Simulation summary

Fe₂MnGe (F4̄3m, no. 216), (110)-oriented surface, 6.0-Å-thick slab; LDA; net spin moment: 1.69 μB/atom
ZrS₂ (R3̄m, no. 166), ultrathin sheet, 1 ML; r²SCAN+D3(BJ); heat of formation: -1.80 eV atom⁻¹
Hf₃Si₂ (P4/mbm, no. 127), Ge_Si, sublattice concentration 1/12; r2SCAN; substitution energy: 0.23 eV
CuPt₃Ba₂ (R3̄m, no. 166); r2SCAN; B_0: 98 GPa
Ni₅Pd₂Pt₂ (C2/m, no. 12); r2SCAN; net spin moment: 0.62 μB/atom
Cu₈AuNi₂, slab model of the (001) surface, roughly 11 angstroms thick, using the ordered phase's crystallographic axes; HSE03; N(E) within ~0.2 eV of E_F: 0.304 states/eV per atom
CoIn6 (P4/mmm), Pb substituting for In (site 2 of 3), 1 in 24; r2SCAN; N(E) within ~0.4 eV of E_F: 0.594 states/eV per atom
ScPdCuSn (F-43m), Si substituting for Sn, 1 in 8; MACE-MPA-0 (machine-learned potential); substitution energy: 0.21 eV
Ga₃IrSc₃ (C2/m, no. 12), Sn_Ga (next to 1 Ga and 3 Ir), sublattice concentration 1/18; r2SCAN; unit-cell edge length a: 10.13 Å; b-axis length: 4.036 Å; lattice constant c: 13.70 Å; average distance from the dopant site to its 4 nearest neighbors: 2.689 Å; atomic volume change ΔΩ/Ω_0: 1.098 %
TiZr₂SiO₈ (Cmm2, no. 35); optB88-vdW; theoretical largest E_g near the Fermi energy: 2.305 eV; theoretical energy of the lowest unoccupied state relative to the highest occupied state: 2.305 eV
tetragonal WO3 (P4/ncc), Hf substituting for W, 1 in 8; HSE06 (remark: doubtful: the moment doesn't fit the electron count, so bands are partly filled on this k-mesh); theoretical largest E_g near the Fermi energy: 1.105 eV; theoretical energy of the lowest unoccupied state relative to the highest occupied state: 0.000 eV; net spin magnetization integrated over the cell: 0.999 Bohr magnetons; highest spin moment of any atom: 0.147 Bohr magnetons [observed: undoped WO3 (P21/c): band gap = 2.68 eV (bulk)]
ZrHf₂Sc₃N₆ (C2/m, no. 12), (010)-oriented surface, 4.8-Å-thick slab; r2SCAN; nearest-neighbor distance averaged over all atoms: 2.190 Å; film thickness (nucleus to nucleus): 3.066 Å; minimum atomic pair distance r_min: 2.172 Å
Zn₃Cd₂Mg₃Se₈ (Pm, no. 6), P_Se (site 7 of 8), sublattice concentration 1/16; N12 (remark: doubtful: the moment doesn't fit the electron count, so bands are partly filled on this k-mesh); net spin magnetization integrated over the cell: 0.778 Bohr magnetons; highest spin moment of any atom: 0.202 Bohr magnetons
CdAl₁₅Cu₈Co₄Ru₄ (I4mm, no. 107); AM05; N(E) within ~0.4 eV of E_F: 0.359 states/eV per atom; highest spin moment of any atom: 0.011 Bohr magnetons
As2O3 (C2), sheet, 4 layers; LDA; hole effective mass (harmonic mean over directions): 1.010 mₑ
MoIr3 (P63/mmc), Cr substituting for Ir, 1 in 18; HSE06; N(E) within ~0.4 eV of E_F: 0.407 states/eV per atom